Simulation summary

We ran PBEsol on calcium-doped HfO2, monoclinic P21/c polymorph, 3.12% cation-site substitution, 1.56% of O sites vacant as compensation (lattice-matched to the polar phase's (111) plane under -1% biaxial strain, own minimum-energy orientation, cation disorder from a single Hf31CaO63 SQS) (remark: not checked against measurements; the monoclinic phase is strongly distorted) and found that its mean strain-clamped static permittivity, electronic plus ionic is 22.2, its static relative permittivity perpendicular to the film, strain fixed, long axis ~55° and twofold axis ~55° from the normal, normal in its acute angle is 20.4, its average high-frequency dielectric constant ε∞ is 4.88, its ε_min^S (static, smallest principal value) is 15.7, its intermediate principal static κ at fixed strain is 21.4 and its largest principal static dielectric constant at fixed strain is 29.5.
We ran LDA on perovskite SrTiO3 with 2 substitutional Y_Sr and 1 V_Sr in 8 formula units (lowest arrangement found, stress-free, space group Pmm2, pseudocubic axes a ≤ b ≤ c, single domain at 0 K and fixed strain) (remark: the same calculation in r2SCAN+rVV10 missed its lab check; the cell is polar, so this may be a frozen ferroelectric's response; omits the quantum motion that keeps real SrTiO3 non-polar) and found that its mean zero-frequency dielectric permittivity ε(0) is 58.8, its static dielectric tensor component εaa is 73.3, its static permittivity εb is 77.1 and its c-axis static κ is 26.2.
When TiO2 (anatase, 8 f.u.) with 2 of the Ti sites occupied by Dy and 1 of the O sites vacant (lowest-energy arrangement identified, zero stress, space group P1, ideal anatase setting with a ≤ b, monodomain, clamped (constant-strain) response at 0 K) is calculated with PBEsol (remark: the same calculation in r2SCAN+rVV10 missed its lab check; the anatase cell is probably only metastable; the anatase cell is partly reconstructed), the mean zero-frequency dielectric permittivity ε(0) is 21.7, the static dielectric tensor component εaa is 18.5, the static permittivity εb is 25.0 and the c-axis static κ is 21.6.
We ran LDA on a rutile TiO2 supercell (8 formula units) with 1 Ge substituting for Ti (film orientation: (110), biaxial strain: 0%, SG: C2/m, axes: ideal rutile cell, a ≤ b, T: 0 K, single domain, constant strain) (remark: the same calculation in r2SCAN+rVV10 missed its lab check; for one orientation of the dopants; undoped rutile TiO2 comes out much too soft) and found that its mean zero-frequency dielectric permittivity ε(0) is 135, its static relative permittivity along the film normal is 129, its static dielectric tensor component εaa is 127, its static permittivity εb is 127 and its c-axis static κ is 151.
We ran r2SCAN+rVV10 on polar Pca2₁ ZrO2 with cation-site fractions of 3.12% Al and 3.12% Ta (fully relaxed, single Zr30AlTaO64 SQS) and found that its mean strain-clamped static permittivity, electronic plus ionic is 25.5, its static k value along the long a-axis at fixed strain is 21.2, its static relative permittivity εr along the b axis at constant strain is 27.4 and its ε33^S (static, polar axis c) is 28.0.
When Si-substituted Pca2₁ HfO2, 6.25% of cation sites ((001) film, equibiaxial strain -2%, one SQS realization, cell contents Hf30Si2O64) is calculated with r2SCAN+rVV10 (remark: not checked against measurements), the mean strain-clamped static permittivity, electronic plus ionic is 22.9, the static relative permittivity εr along the film normal at constant strain is 26.9, the average high-frequency dielectric constant ε∞ is 4.67, the static k value along the long a-axis at fixed strain is 18.2, the static relative permittivity εr along the b axis at constant strain is 23.6 and the ε33^S (static, polar axis c) is 26.9.
When Pca2₁ Hf0.5Zr0.5O2 with 18.8% Fe on cation sites, compensated by vacancies on 4.69% of O sites (fully relaxed, single Hf13Zr13Fe6O61 SQS) is calculated with HSE06 (remark: an electronic state is unsure), the mean strain-clamped static permittivity, electronic plus ionic is 24.1, the static k value along the long a-axis at fixed strain is 21.6, the static relative permittivity εr along the b axis at constant strain is 25.3 and the ε33^S (static, polar axis c) is 25.4.
We ran PBEsol on charge-compensated Al-doped tetragonal Hf0.5Zr0.5O2 (P42/nmc) with Al on 6.25% of cation sites and vacancies on 1.56% of O sites (lattice-matched to the polar phase's (001) plane under -2% biaxial strain, own minimum-energy orientation, cation disorder from a single Hf15Zr15Al2O63 SQS) (remark: the same calculation in r2SCAN+rVV10 missed its lab check; functionals disagree widely) and found that its mean strain-clamped static permittivity, electronic plus ionic is 40.7, its static εzz at fixed strain, z along the film normal and the fourfold axis normal to z is 54.9, its ε_min^S (static, smallest principal value) is 19.8, its intermediate principal static κ at fixed strain is 47.0 and its largest principal static dielectric constant at fixed strain is 55.2.
When charge-compensated Pb-doped tetragonal ZrO2 (P42/nmc) with Pb on 6.25% of cation sites and vacancies on 3.12% of O sites (fully relaxed, single Zr30Pb2O62 SQS) is calculated with r2SCAN (remark: the same calculation in r2SCAN+rVV10 missed its lab check; the tetragonal cell is distorted, and is tetragonal only on average), the mean strain-clamped static permittivity, electronic plus ionic is 37.5, the ε_min^S (static, smallest principal value) is 32.9, the intermediate principal static κ at fixed strain is 33.5 and the largest principal static dielectric constant at fixed strain is 46.1.
When Pca2₁ Hf0.5Zr0.5O2 with 9.38% Mn on cation sites, compensated by vacancies on 4.69% of O sites (fully relaxed, single Zr15Hf14Mn3O61 SQS) is calculated with LDA (remark: the gap is narrow, which makes responses unsure), the mean strain-clamped static permittivity, electronic plus ionic is 25.4, the static k value along the long a-axis at fixed strain is 21.0, the static relative permittivity εr along the b axis at constant strain is 25.6 and the ε33^S (static, polar axis c) is 29.4.
We ran LDA on tetragonal (P42/nmc) ZrO2 with uncompensated vacancies on 3.12% of the O sites (clamped to the polar phase's (001) plane at +2% biaxial strain, in its own lowest orientation, Zr32O62 cell) (remark: the same calculation in r2SCAN+rVV10 missed its lab check; the cell is held, and may deform if free) and found that its mean strain-clamped static permittivity, electronic plus ionic is 67.0, its static εzz at fixed strain, z along the film normal and the fourfold axis normal to z is 81.7, its ε_min^S (static, smallest principal value) is 19.1, its intermediate principal static κ at fixed strain is 81.3 and its largest principal static dielectric constant at fixed strain is 100.4.
When Ce-substituted Pca2₁ Hf0.25Zr0.75O2, 3.12% of cation sites (fully relaxed, single Zr24Hf7CeO64 SQS) is calculated with HSE06, the mean strain-clamped static permittivity, electronic plus ionic is 24.4, the static k value along the long a-axis at fixed strain is 20.8, the static relative permittivity εr along the b axis at constant strain is 26.3 and the ε33^S (static, polar axis c) is 26.2.
We ran HSE06 on polar orthorhombic (Pca21) HfO2 with Ca on 6.25% of the cation sites and compensating vacancies on 3.12% of the O sites (stress-free, one quasi-random Hf30Ca2O62 cell) and found that its mean strain-clamped static permittivity, electronic plus ionic is 20.7, its static k value along the long a-axis at fixed strain is 18.6, its static relative permittivity εr along the b axis at constant strain is 21.3 and its ε33^S (static, polar axis c) is 22.1.
We ran r2SCAN+rVV10 on monoclinic Hf0.5Zr0.5O2 (P21/c) alloyed with Si at 6.25% of the metal sites (lattice-matched to the polar phase's (111) plane under -1% biaxial strain, own minimum-energy orientation, cation disorder from a single Hf15Zr15Si2O64 SQS) (remark: not checked against measurements; the monoclinic phase is strongly distorted) and found that its mean strain-clamped static permittivity, electronic plus ionic is 23.7, its static relative permittivity perpendicular to the film, strain fixed, long axis ~55° and twofold axis ~55° from the normal, normal in its acute angle is 20.9, its average high-frequency dielectric constant ε∞ is 4.64, its ε_min^S (static, smallest principal value) is 16.2, its intermediate principal static κ at fixed strain is 23.1 and its largest principal static dielectric constant at fixed strain is 31.7.
We ran r2SCAN+rVV10 on Pca2₁ ZrO2 with 18.8% Gd on cation sites, compensated by vacancies on 4.69% of O sites (fully relaxed, single Zr26Gd6O61 SQS) (remark: the polar phase is strongly distorted; a more distorted form of the stress-free polar phase is lower) and found that its mean strain-clamped static permittivity, electronic plus ionic is 28.5, its static k value along the long a-axis at fixed strain is 25.1, its static relative permittivity εr along the b axis at constant strain is 26.5 and its ε33^S (static, polar axis c) is 33.8.
We ran r2SCAN+rVV10 on Pca2₁ Hf0.5Zr0.5O2 with 3.12% Ba on cation sites, compensated by vacancies on 1.56% of O sites ((001) film, equibiaxial strain -1%, one SQS realization, cell contents Zr16Hf15BaO63) (remark: not checked against measurements) and found that its mean strain-clamped static permittivity, electronic plus ionic is 22.4, its static relative permittivity εr along the film normal at constant strain is 24.4, its average high-frequency dielectric constant ε∞ is 4.88, its static k value along the long a-axis at fixed strain is 19.8, its static relative permittivity εr along the b axis at constant strain is 23.0 and its ε33^S (static, polar axis c) is 24.4.
When Sn-substituted perovskite CaTiO3 (5 Sn on Ti sites per 8 formula units) (one special quasirandom structure, stress-free geometry, space group P1, pseudocubic a ≤ b ≤ c, mechanically clamped single domain at 0 K) is calculated with LDA (remark: the same calculation in r2SCAN+rVV10 missed its lab check; the cell is polar, so this may be a frozen ferroelectric's response; r2SCAN+rVV10 overestimates undoped CaTiO3's permittivity), the mean zero-frequency dielectric permittivity ε(0) is 31.7, the static dielectric tensor component εaa is 44.4, the static permittivity εb is 21.9 and the c-axis static κ is 28.8.
We ran HSE06 on m-Hf0.5Zr0.5O2 (space group P21/c) with substitutional Al at 3.12% and Y at 3.12% of cation sites plus charge-compensating vacancies at 1.56% of O sites (fully relaxed, single Hf15Zr15AlYO63 SQS) and found that its mean strain-clamped static permittivity, electronic plus ionic is 18.1, its ε_min^S (static, smallest principal value) is 15.7, its intermediate principal static κ at fixed strain is 18.9 and its largest principal static dielectric constant at fixed strain is 19.7.
When (Ba, Nb) co-doped monoclinic ZrO2 (P21/c) with 3.12% Ba and 6.25% Nb on the cation sites (fully relaxed, single Zr29Nb2BaO64 SQS) is calculated with r2SCAN+rVV10, the mean strain-clamped static permittivity, electronic plus ionic is 21.6, the ε_min^S (static, smallest principal value) is 17.1, the intermediate principal static κ at fixed strain is 23.0 and the largest principal static dielectric constant at fixed strain is 24.6.
We ran r2SCAN+rVV10 with PBEsol's Born charges and ε∞ on TiO2 (rutile) ((101) film strained 25% of the way to the lattice of IrO2, space group P21/c, the ideal rutile cell's axes, single domain at 0 K and fixed strain) (remark: this method missed its lab check; functionals disagree over twofold along one direction; undoped rutile TiO2 comes out much too soft) and found that its mean zero-frequency dielectric permittivity ε(0) is 300, its static relative permittivity along the film normal is 371, its static dielectric tensor component εaa is 267, its static permittivity εb is 234 and its c-axis static κ is 398.
When Pca2₁ Hf0.5Zr0.5O2 with 6.25% Sc on cation sites, compensated by vacancies on 1.56% of O sites ((111) film, equibiaxial strain +1%, one SQS realization, cell contents Hf15Zr15Sc2O63) is calculated with PBEsol (remark: not checked against measurements), the mean strain-clamped static permittivity, electronic plus ionic is 25.3, the static relative permittivity εr along the film normal at constant strain is 24.2, the average high-frequency dielectric constant ε∞ is 5.27, the static k value along the long a-axis at fixed strain is 21.7, the static relative permittivity εr along the b axis at constant strain is 27.1 and the ε33^S (static, polar axis c) is 27.0.
We ran PBEsol on monoclinic (P21/c) ZrO2 with Al on 6.25% of the cation sites, compensating vacancies on 1.56% of the O sites and uncompensated vacancies on 3.12% of the O sites (stress-free, one quasi-random Zr30Al2O61 cell) (remark: not checked against measurements; the gap is narrow, which makes responses unsure) and found that its mean strain-clamped static permittivity, electronic plus ionic is 20.4, its average high-frequency dielectric constant ε∞ is 6.03, its ε_min^S (static, smallest principal value) is 16.6, its intermediate principal static κ at fixed strain is 21.1 and its largest principal static dielectric constant at fixed strain is 23.5.
When Pca2₁ Hf0.5Zr0.5O2 with 3.12% Sr on cation sites, compensated by vacancies on 1.56% of O sites ((001) film, equibiaxial strain -2%, one SQS realization, cell contents Zr16Hf15SrO63) is calculated with r2SCAN+rVV10 (remark: not checked against measurements), the mean strain-clamped static permittivity, electronic plus ionic is 21.7, the static relative permittivity εr along the film normal at constant strain is 24.1, the average high-frequency dielectric constant ε∞ is 4.86, the static k value along the long a-axis at fixed strain is 18.9, the static relative permittivity εr along the b axis at constant strain is 22.0 and the ε33^S (static, polar axis c) is 24.1.
When Zr-substituted Pca2₁ HfO2, 75% of cation sites (fully relaxed, single Zr24Hf8O64 SQS) is calculated with PBEsol, the mean strain-clamped static permittivity, electronic plus ionic is 25.3, the static k value along the long a-axis at fixed strain is 22.0, the static relative permittivity εr along the b axis at constant strain is 27.9 and the ε33^S (static, polar axis c) is 26.0.
When monoclinic (P21/c) Hf0.75Zr0.25O2 with Sr on 3.12% of the cation sites and compensating vacancies on 1.56% of the O sites (stress-free, one quasi-random Hf23Zr8SrO63 cell) is calculated with LDA, the mean strain-clamped static permittivity, electronic plus ionic is 18.0, the ε_min^S (static, smallest principal value) is 14.9, the intermediate principal static κ at fixed strain is 18.8 and the largest principal static dielectric constant at fixed strain is 20.3.
When polar orthorhombic (Pca21) HfO2 with Gd on 6.25% of the cation sites and F on 3.12% of the anion sites (stress-free, one quasi-random Hf30Gd2O62F2 cell) is calculated with r2SCAN+rVV10, the mean strain-clamped static permittivity, electronic plus ionic is 20.8, the static k value along the long a-axis at fixed strain is 18.4, the static relative permittivity εr along the b axis at constant strain is 22.3 and the ε33^S (static, polar axis c) is 21.7.
When La/Nb co-doped tetragonal HfO2 (P42/nmc) with 12.5% La and 12.5% Nb on the cation sites (fully relaxed, single Hf24La4Nb4O64 SQS) is calculated with LDA (remark: the same calculation in r2SCAN+rVV10 missed its lab check; the tetragonal cell is distorted, and is tetragonal only on average), the mean strain-clamped static permittivity, electronic plus ionic is 35.9, the ε_min^S (static, smallest principal value) is 26.8, the intermediate principal static κ at fixed strain is 39.2 and the largest principal static dielectric constant at fixed strain is 41.6.
We ran LDA on charge-compensated Zn-doped tetragonal ZrO2 (P42/nmc) with Zn on 3.12% of cation sites and vacancies on 1.56% of O sites (fully relaxed, single Zr31ZnO63 SQS) (remark: the same calculation in r2SCAN+rVV10 missed its lab check) and found that its mean strain-clamped static permittivity, electronic plus ionic is 38.9, its ε_min^S (static, smallest principal value) is 21.2, its intermediate principal static κ at fixed strain is 46.6 and its largest principal static dielectric constant at fixed strain is 49.0.
We ran r2SCAN+rVV10 with PBEsol's Born charges and ε∞ on Zr-substituted perovskite CaTiO3 (5 Zr on Ti sites per 8 formula units) (one special quasirandom structure, stress-free geometry, space group P1, pseudocubic a ≤ b ≤ c, mechanically clamped single domain at 0 K) (remark: this method missed its lab check; the cell is polar, so this may be a frozen ferroelectric's response; r2SCAN+rVV10 overestimates undoped CaTiO3's permittivity) and found that its mean zero-frequency dielectric permittivity ε(0) is 43.5, its static dielectric tensor component εaa is 45.0, its static permittivity εb is 50.4 and its c-axis static κ is 35.0.
When perovskite CaTiO3 ((001) film at -1% biaxial strain, space group Pm, pseudocubic axes a ≤ b, single domain at 0 K and fixed strain) is calculated with r2SCAN+rVV10 with PBEsol's Born charges and ε∞ (remark: this method missed its lab check; functionals disagree over twofold along one direction; functionals disagree on whether it's polar; the cell is polar, so this may be a frozen ferroelectric's response; r2SCAN+rVV10 overestimates undoped CaTiO3's permittivity), the mean zero-frequency dielectric permittivity ε(0) is 175, the static relative permittivity along the film normal is 276, the static dielectric tensor component εaa is 123, the static permittivity εb is 124 and the c-axis static κ is 276.
When barium-doped ZrO2, monoclinic P21/c polymorph, 3.12% cation-site substitution, 1.56% of O sites vacant as compensation (lattice-matched to the polar phase's (001) plane under +3% biaxial strain, own minimum-energy orientation, cation disorder from a single Zr31BaO63 SQS) is calculated with PBEsol (remark: not checked against measurements), the mean strain-clamped static permittivity, electronic plus ionic is 21.5, the out-of-plane static dielectric constant at constant strain, long and twofold axes lying in the film plane is 23.3, the average high-frequency dielectric constant ε∞ is 5.25, the ε_min^S (static, smallest principal value) is 18.4, the intermediate principal static κ at fixed strain is 22.6 and the largest principal static dielectric constant at fixed strain is 23.4.
We ran PBEsol on strontium-doped HfO2, monoclinic P21/c polymorph, 3.12% cation-site substitution, 1.56% of O sites vacant as compensation (lattice-matched to the polar phase's (001) plane under +3% biaxial strain, own minimum-energy orientation, cation disorder from a single Hf31SrO63 SQS) (remark: not checked against measurements) and found that its mean strain-clamped static permittivity, electronic plus ionic is 18.8, its out-of-plane static dielectric constant at constant strain, long and twofold axes lying in the film plane is 20.6, its average high-frequency dielectric constant ε∞ is 4.87, its ε_min^S (static, smallest principal value) is 16.1, its intermediate principal static κ at fixed strain is 19.7 and its largest principal static dielectric constant at fixed strain is 20.6.